First-principles data

Within DFT (r2SCAN), Ag2O8P2Zr [P-3] is found to have an O 2p PDOS per atom integrated over occupied states of 5.0 and a VBM-referenced center of mass of the occupied O 2p partial DOS of -3.50 eV.
InRb3S6Y2 [C2/m] was studied in r²SCAN+rVV10, where its Rb 4p PDOS per atom integrated over occupied states equals 6.0, its VBM-referenced center of mass of the occupied Rb 4p partial DOS equals -10.12 eV, its Y 4d PDOS per atom integrated over occupied states equals 1.7, its In 5s PDOS per atom integrated over occupied states equals 0.9, its VBM-referenced center of mass of the occupied In 5s partial DOS equals -5.26 eV and its In 5p PDOS per atom integrated over occupied states equals 1.5.
Al5InSc6 [Immm] was studied in DFT (r2SCAN), where its Al 3p PDOS per atom integrated over occupied states equals 2.4 and its centroid of the occupied Al 3p PDOS (EF = 0) equals -2.75 eV.
Within DFT (r2SCAN), H4PtRa2 [I4/mmm] is found to have a Pt 5d PDOS per atom integrated over occupied states of 9.4, a VBM-referenced center of mass of the occupied Pt 5d partial DOS of -0.89 eV, a H 1s PDOS per atom integrated over occupied states of 1.5 and a VBM-referenced center of mass of the occupied H 1s partial DOS of -1.83 eV.